Computed values

crystal  symmetry  method  G [GPa]  Young's modulus E [GPa]  experiment
PbAs2Po4  C2/m  r2SCAN+rVV10  18  44  -
TmScRh2Te2  P-4m2  r2SCAN+rVV10  53  139  -
ZnIn4Se5  P-3m1  r²SCAN  12  30  -
La₂NiN₂  #139  r²SCAN  54  141  -
PHF₄  #14  r2SCAN+rVV10  7  19  -
TiP  #194  PBEsol  99  243  -
Rb₂KAg₉Au₆  #65  r²SCAN  26  69  -
PbPt3O6  Cmmm  r²SCAN  59  161  -
Na₃Cu₉Hf₄Ti₂O₁₈  #5  r²SCAN  43  115  -
GeSe  #166  r2SCAN+rVV10  22  55  -
Zn₂InPS₂  #29  r2SCAN+rVV10  33  87  -
Ba₂CaBi₂  #62  r2SCAN+rVV10  12  30  -
wurtzite ZnSe  P63mc  r2SCAN+rVV10  29  77  ZnSe (F-43m): shear modulus 29.1 GPa, Young's modulus 70.3 GPa
LiC₈  #191  r²SCAN  120  286  -
Li₃Pd₄Be₁₆Al  #160  r²SCAN  105  247  -
Mg₂NiAl₃  #194  PBEsol  52  130  -
Li₂VO₃  #9  r2SCAN+U  92  217  -
SnGeO₃  #148  r²SCAN  27  65  -
K₂ZnTiSe₄  #121  PBEsol  16  40  -
Pt5Te4  P21/c  r²SCAN  40  109  -
Ga₂AlP₃  #51  r²SCAN  53  132  -
HgPt₃S₄  #14  r2SCAN+rVV10  27  74  -
Co₃SnGe₂  #62  r²SCAN  79  196  -
NbNi2Zn  Fm-3m  r²SCAN  51  141  -